{"formula": "MgHfZrZn (110)", "sg": "P4mm", "case": "6.5 Å film", "xc": "EV93", "density of states within about 0.2 eV of the Fermi level [states/eV per atom]": 1.085}
{"formula": "V5S8", "sg": "C2/m", "case": "Sc-for-vanadium substitution (Sc_V) (site 1 of 3), 1 in 10", "xc": "optPBE-vdW", "density of states within about 0.4 eV of the Fermi level [states/eV per atom]": 0.644, "spin polarisation near the Fermi level [%]": 10.16, "net spin moment of the cell [μB]": 1.391, "largest spin moment on one atom [μB]": 1.534}
{"formula": "gray tin (Sn)", "case": "Mo on a lattice site (Mo_Sn), 1 in 32", "xc": "PET-OMat-S (machine-learned potential)", "substitution energy [eV]": 3.2}
{"formula": "SnGeSi4N8", "sg": "Pm", "xc": "MACE-MPA-0 (machine-learned potential)", "energy of formation [eV/atom]": -0.7}
{"formula": "Pd12AgSn3", "sg": "P4/mmm", "case": "neutral B interstitial, 32-atom cell", "xc": "MS0", "remark": "doubtful", "density of states within about 0.4 eV of the Fermi level [states/eV per atom]": 0.569}
{"formula": "RhCo", "sg": "P-3m1", "case": "(10-10) surface, 11.3 Å film", "xc": "r2SCAN", "density of states within about 0.2 eV of the Fermi level [states/eV per atom]": 1.173, "spin polarisation near the Fermi level [%]": -28.16, "largest spin moment on one atom [μB]": 2.129}
{"formula": "Pb5Se2Te3", "sg": "Immm", "xc": "HSE06", "lattice constant a [Å]": 4.501, "lattice constant b [Å]": 6.404, "lattice constant c [Å]": 22.56, "density [g/cm³]": 8.054, "mean distance to the nearest neighbour [Å]": 3.135, "shortest distance between two atoms [Å]": 3.079}
{"formula": "La6Sb5Se", "sg": "C2/m", "case": "K-for-La substitution (K_La) (site 1 of 2), 1 in 18", "xc": "LDA", "remark": "doubtful: it includes the strain energy of another functional's geometry", "substitution energy [eV]": 2.4}
{"formula": "RbAgF3", "sg": "I4/mcm", "xc": "PBEsol", "density of states within about 0.4 eV of the Fermi level [states/eV per atom]": 0.266}
{"formula": "VPt3Se8", "sg": "P2/m", "xc": "PBEsol+DMFT", "largest lasting moment of a d shell in the paramagnet [μB]": 1.841, "largest instantaneous moment of a d shell [μB]": 2.364}
{"formula": "FrK2Ag3Bi2", "sg": "R-3m", "xc": "PET-MAD-S 1.6 (machine-learned potential)", "bulk modulus [GPa]": 18}
{"formula": "TiCoRhAl", "sg": "I-4m2", "xc": "PBEsol", "net moment [μB/atom]": 0.2}